Calculated properties

crystal	space group	case	functional	remark	substitution energy [eV]
Ti3Co3Ge2Si	P3	Pb substituting for Ge (next to 6 Co and 3 Ti), 1 in 6	rSCAN	doubtful: it includes the strain energy of another functional's geometry	2.18
Cr3Ge2	P-6m2	Ga-on-Ge substitution (3-fold site), substitution level 1/12	LDA	doubtful: it includes the strain energy of another functional's geometry	0.03
Si5Ge7N16	P1	C-on-N substitution (site 10 of 16), substitution level 1/16	GGA-PBE	-	2.84
TaSnSe4	P-3m1	I substituting for Se (next to 3 Sn), 1 in 16	LDA	doubtful: it includes the strain energy of another functional's geometry	0.05
InGaAl2N4	P-42m	Hg-on-Al substitution, substitution level 1/8	PET-OMat-S (machine-learned potential)	-	5.83
Sr2ZrTiO6	I4/m	Ba-on-Sr substitution, substitution level 1/6	MACE-MPA-0 (machine-learned potential)	-	0.31
zinc-blende BeSe	-	Te-on-Se substitution, substitution level 1/27	GGA-PBEsol	-	1.18
Sc3InN4	I4/mmm	Hg substituting for In, 1 in 4	LDA	doubtful: it includes the strain energy of another functional's geometry	2.89
Sb3AsSe3	R3m	S-on-As substitution, substitution level 1/4	SCAN	doubtful: it includes the strain energy of another functional's geometry	1.49
Rh3IrO8	C2/m	In-on-Rh substitution (site 1 of 2), substitution level 1/6	r²SCAN	doubtful: it includes the strain energy of another functional's geometry	-0.89
Hf3CN2	P-3m1	P substituting for C, 1 in 4	vdW-DF-C09	doubtful: it includes the strain energy of another functional's geometry	1.86
TaMoCN	P3m1	Ti-on-Ta substitution (next to 6 C), substitution level 1/8	r²SCAN	doubtful: the cell isn't fully relaxed	-0.53
2H-WS2	-	Br-on-S substitution, doped at 1 in 16, biaxially strained by +2.4% in the (0001) plane	PBE+D3(BJ)	-	1.91
WMoS2Te2	P-6m2	Al-on-Mo substitution, substitution level 1/4	LDA	doubtful: it includes the strain energy of another functional's geometry	2.06
Ge3N4	P31c	In-on-Ge substitution (site 2 of 2), substitution level 1/12	LDA	doubtful: it includes the strain energy of another functional's geometry	2.86
VSiC2	R3m	Sc substituting for V, 1 in 7	GGA-PBE	doubtful: it includes the strain energy of another functional's geometry	-0.63